Calculated properties

Heusler TiPd2Sn [Fm-3m] by PBEsol+D3(BJ)-ATM => average DOS within approximately ±0.2 eV of the Fermi level 0.608 states/eV per atom, average electron speed at the Fermi level 3.426 10⁵ m/s
Zr2GaC [P63/mmc] by SevenNet-0 (machine-learned potential) => ΔH_f -0.76 eV per atom